DFT results

Formula	Case	Functional	Remark	Shortest Cl–Si distance around Cl (×2) [Å]	Distance from Cl to each of its 3rd to 4th closest Si neighbors [Å]
c-silicon	interstitial Cl, charge +1	HSE06 hybrid DFT	from a small supercell, whose images affect the defect strongly	2.13	2.80